| formula | space group | system | theory | result |
|---|---|---|---|---|
| CaTiP2O8 | C2/m | - | CAM-B3LYP | energy at which optical absorption first reaches 10 per micrometre 7.782 eV; reflectance R at λ = 589 nm 6.013 %; refractive index at 589 nm 1.650; extinction coefficient k at 589 nm 0.000; refractive index at 193 nm 1.839; extinction coefficient k at 193 nm 0.000 |
| Cl3 Si1 | R-3, #148 | under 1.5 GPa pressure | rev-vdW-DF2 | energy at which optical absorption first reaches 10 per micrometre 5.088 eV; reflectance R at λ = 589 nm 10.17 %; refractive index at 589 nm 1.936; extinction coefficient k at 589 nm 0.000; refractive index at 193 nm 2.314; extinction coefficient k at 193 nm 0.485 |
| AgAlO2 | P63/mmc | +2.4% biaxial strain in the (11-20) plane, other dimensions held | r2SCAN meta-GGA | energy at which optical absorption first reaches 10 per micrometre 3.338 eV; reflectance R at λ = 589 nm 18.09 %; refractive index at 589 nm 2.480; extinction coefficient k at 589 nm 0.000; refractive index at 193 nm 0.906; extinction coefficient k at 193 nm 0.919 |
| Cu2 Ge1 Se4 Sr1 | P3$_2$21, #154 | - | r2SCAN meta-GGA | energy at which optical absorption first reaches 10 per micrometre 1.698 eV; reflectance R at λ = 589 nm 31.10 %; refractive index at 589 nm 2.975; refractive index at 193 nm 2.174; extinction coefficient k at 193 nm 1.833 |
| AgH4WNO4 | I-4 | - | DD-RSH-CAM | energy at which optical absorption first reaches 10 per micrometre 8.177 eV; reflectance R at λ = 589 nm 5.671 %; refractive index at 589 nm 1.625; extinction coefficient k at 589 nm 0.000; refractive index at 193 nm 1.791; extinction coefficient k at 193 nm 0.000 |
| F6 Na2 Te1 | P-31c, #163 | - | r2SCAN meta-GGA | energy at which optical absorption first reaches 10 per micrometre 4.295 eV; reflectance R at λ = 589 nm 5.965 %; refractive index at 589 nm 1.646; extinction coefficient k at 589 nm 0.000; refractive index at 193 nm 1.136; extinction coefficient k at 193 nm 0.002 |
| Pb2SnTi3O9 | Cmmm | - | mTASK | energy at which optical absorption first reaches 10 per micrometre 3.618 eV; reflectance R at λ = 589 nm 20.68 %; refractive index at 589 nm 2.668; extinction coefficient k at 589 nm 0.000; refractive index at 193 nm 2.428; extinction coefficient k at 193 nm 1.563 |
| Pb2 S1 Se2 Te1 Zn2 | Amm2, #38 | - | GGA-PBEsol | energy at which optical absorption first reaches 10 per micrometre 1.508 eV; reflectance R at λ = 589 nm 38.94 %; refractive index at 589 nm 3.662; extinction coefficient k at 589 nm 1.502; refractive index at 193 nm 1.437; extinction coefficient k at 193 nm 1.798 |